Task: estimate the HSE06 (relaxed in HSE06) result for N_O in low-density a-InGaZnO$_{4}$ (4.75 g/cm³) (at an O site originally bonded to Ga at 1.84 Å, In at 2.04 Å, In at 2.11 Å) (remark: a learned potential made the glass; not checked against measurements, and a related check on crystals missed; one site in one model).
Answer: (-/0) charge transition level below the CBM 0.73 eV and (-/0) charge transition level above the VBM 1.83 eV